Simulation summary

alpha-Al2O3 in R-3c, Hf on Al's site next to a vacancy of Al, charge +2, spin 2, about C1 symmetry, nucleus: O with 4 Al at 1.89 to 2.04 Å, 5.11 Å from the atom with the most spin
functional: PBEsol on HSE06 geometries
remark: the ground state is unsure
isotropic ¹⁷O hyperfine coupling a: -6.04 MHz
axial ¹⁷O hyperfine coupling b (A∥ = a + 2b): -9.65 MHz
quadrupole coupling eQVzz/h of ¹⁷O: -2.06 MHz
net spin on the atom (in its Voronoi cell): 0.238 electrons

β-Ga2O3, Cl-for-O substitution next to a Mg-for-Ga substitution, charge +1, spin 1/2, on the O site with 3 Ga at a mean 1.91 Å and the Ga site with 6 O at a mean 2.00 Å, about C1 symmetry, nucleus: O with 2 Ga at 1.82 Å and 1 Mg at 1.95 Å, 2.82 Å from the atom with the most spin
functional: DFT-HSE06
isotropic ¹⁷O hyperfine coupling a: -6.77 MHz
axial ¹⁷O hyperfine coupling b (A∥ = a + 2b): -6.01 MHz
quadrupole coupling eQVzz/h of ¹⁷O: 5.44 MHz
field-gradient asymmetry η: 0.58
net spin on the atom (in its Voronoi cell): 0.032 electrons
net s spin on the atom (in its PAW sphere): 0.001 electrons